First-principles data

According to PBEsol, tetragonal Zn<sub>2</sub>CdBeTe<sub>4</sub> (P-4m2) has a static permittivity of 11.0. According to vdW-DF3-opt1, tetragonal Ru<sub>2</sub>WGe (P4/mmm) has an energy of formation of -0.10 eV per atom. According to PBEsol, HgSiS (Pmn21) has an energy of formation of -0.10 eV per atom. According to PET-OMat-S (machine-learned potential), trigonal Ga<sub>2</sub>Cu<sub>3</sub>Ag (P3m1) has a shear modulus (Hill average) of 21.22 GPa, a Young's modulus (Hill average) of 59.35 GPa, an elastic constant C11 of 127.0 GPa, an elastic constant C12 of 96.36 GPa, an elastic constant C13 of 68.35 GPa and an elastic constant C33 of 157.6 GPa.